Computed values

Calculations on Ca<sub>2</sub>Y<sub>2</sub>AgAuTe<sub>6</sub> [No. 38] (+2% biaxial strain in the (001) plane) with PBEsol (remark: doubtful) yield a mean clamped-ion dielectric constant of 11.08 and a long-wavelength refractive index n<sub>∞</sub> averaged over polarisation directions of 3.328.